DFT results

Crystal; Symmetry; Theory; Remark; Energy of mixing from Ge3Si3N8 and Ge3Sn3N8 in the C2 structure [meV/atom]
Ge3SnSi2N8; P1; PBE+D3(BJ); doubtful: it includes the strain energy of another functional's geometry; 52.23